DFT results

When NiTi (P21/m) is calculated with DFT-PBEsol, the mean distance from Ti to its 7 nearest neighbours is 2.527 Å. When TiVB2 (Amm2) (3/3 superlattice) is calculated with DFT (r2SCAN), the mean distance from Ti to its 7 nearest neighbours is 2.331 Å. We ran rev-vdW-DF2 on HfTiI5Br (Cm) (1 + 1 superlattice) and found that its mean distance from Ti to its 7 nearest neighbours is 2.843 Å and its mean distance from Hf to its 7 nearest neighbours is 2.868 Å.